DFT results

## Ta<sub>3</sub>Ru [P4/mmm], Fe<sub>Ru</sub> defect, 1 in 8
DFT (PBEsol) results
energy of substitution: 0.87 eV

## Mg2HfPd9 [P4/mmm], Cd substituting for Mg, 1 in 4
HSE06 hybrid DFT results
energy of substitution: 0.83 eV

## Cu<sub>5</sub>ZnO<sub>8</sub> [I-4m2], Li<sub>Cu</sub> defect (4-fold site), 1 in 10
DFT (PBEsol) results
energy of substitution: -1.79 eV

## PdNiGe [P31m], Sn<sub>Ge</sub> defect (next to 6 Ni and 3 Pd), 1 in 9
MS1 results
remark: doubtful: it includes the strain energy of another functional's geometry
energy of substitution: 1.05 eV

## B2 YIn, Ta<sub>Y</sub> defect, 1 in 16
HSE06 hybrid DFT results
remark: doubtful: it includes the strain energy of another functional's geometry
energy of substitution: 3.12 eV

## infinite-layer SrCuO<sub>2</sub>, Y<sub>Sr</sub> defect, 1 in 8
r2SCAN meta-GGA results
energy of substitution: -2.69 eV

## 1T-SiTe<sub>2</sub> [P-3m1], I<sub>Te</sub> defect, 1 in 36
PBEsol+D3(BJ) results
remark: doubtful: it includes the strain energy of another functional's geometry
energy of substitution: -0.74 eV

## Ni [Fm-3m], Nb substituting for Ni, 1 in 27
r2SCAN+rVV10 results
energy of substitution: -0.43 eV

## Ba<sub>2</sub>PtSi [Amm2], Zn<sub>Si</sub> defect, 1 in 8
r2SCAN meta-GGA results
energy of substitution: 1.00 eV

## In4Ga3Sb7 [R3], S substituting for Sb (site 2 of 3), 1 in 14
optB88-vdW results
remark: doubtful: it includes the strain energy of another functional's geometry
energy of substitution: -0.84 eV

## ordered W<sub>0.5</sub>Mo<sub>0.5</sub>STe [P2<sub>1</sub>/m], I<sub>S</sub> defect (next to 3 W), 1 in 8
r2SCAN+D3(BJ) results
energy of substitution: 0.90 eV

## Ir<sub>2</sub>Pt [P-3m1], Pd<sub>Pt</sub> defect, 1 in 9
PET-OMat-S (machine-learned potential) results
energy of substitution: 0.01 eV

## RuAl2 [I4/mmm], Hg substituting for Al, 1 in 18
r2SCAN+rVV10 results
remark: doubtful: it includes the strain energy of another functional's geometry
energy of substitution: 2.46 eV

## Ti<sub>3</sub>ZnAl [C2/c], Hg<sub>Al</sub> defect, 1 in 6
HSE06 hybrid DFT results
energy of substitution: 0.49 eV

## Pd<sub>9</sub>CuZn<sub>2</sub> [P4/mmm], Al<sub>Zn</sub> defect, 1 in 8
optB88-vdW results
remark: doubtful: it includes the strain energy of another functional's geometry
energy of substitution: -1.12 eV

## ordered HgS<sub>0.125</sub>Te<sub>0.875</sub> [Fmm2], vanadium substitutional on mercury (site 2 of 4), 1 in 16
DFT (PBEsol) results
energy of substitution: 0.84 eV

## NbS [P3m1], Ce<sub>Nb</sub> defect, 1 in 18
WC results
remark: doubtful: it includes the strain energy of another functional's geometry
energy of substitution: -0.20 eV

## ordered CdSe<sub>0.75</sub>Te<sub>0.25</sub> [Pm], P<sub>Se</sub> defect (site 3 of 3), 1 in 12
HSE06 hybrid DFT results
remark: doubtful: it includes the strain energy of another functional's geometry
energy of substitution: 2.57 eV

## LiGaSi<sub>2</sub>O<sub>6</sub> clinopyroxene [C2/c], Ge<sub>Si</sub> defect, 1 in 8
PBEsol+D3(BJ) results
remark: doubtful: it includes the strain energy of another functional's geometry
energy of substitution: 3.85 eV

## TiMo<sub>2</sub>Se<sub>6</sub> [P3m1], Te<sub>Se</sub> defect (site 6 of 6), 1 in 24
r2SCAN+rVV10+SOC results
remark: doubtful: it includes the strain energy of another functional's geometry
energy of substitution: 0.70 eV

## CoAgCu<sub>5</sub> [P1], Pd<sub>Cu</sub> defect (next to 1 Ag, 1 Co and 10 Cu), 1 in 20
r2SCAN meta-GGA results
energy of substitution: -0.42 eV

## ordered Sc<sub>0.5</sub>Al<sub>0.5</sub>N [C2/m], Ge<sub>Al</sub> defect (site 3 of 3), 1 in 8
r2SCAN meta-GGA results
energy of substitution: 4.20 eV

## MoAl<sub>5</sub> [P6<sub>3</sub>22], Ru<sub>Al</sub> defect (site 2 of 3), 1 in 40
N12 results
remark: doubtful: it includes the strain energy of another functional's geometry
energy of substitution: 0.19 eV

## Y<sub>2</sub>In<sub>3</sub> [Fdd2], Ga<sub>In</sub> defect (11-fold site), 1 in 18
HSE06 hybrid DFT results
energy of substitution: -0.09 eV